We ran r2SCAN+rVV10 on the reaction O-SiHCl2* + H2O → O-SiCl2(OH)* + H2 (co-reactant's ligand exchange; following O-H* + SiHCl3 → O-SiHCl2* + HCl; the grafted Si is bonded to one O of the surface) on α-cristobalite SiO2(101) surface with 4.9 single silanol groups/nm² (simulation cell of area 1.63 nm²) and found that its E_HOMO − E_vac of the slab after the reaction step with any gaseous product removed is -8.17 eV, its position of the reacted slab's lowest empty electronic state relative to E_vac after release of any product gas is -1.73 eV and its shift in the cell's dipole toward the vacuum after the step and purge of any gaseous product, referenced to the pre-step surface is -0.24 e Å.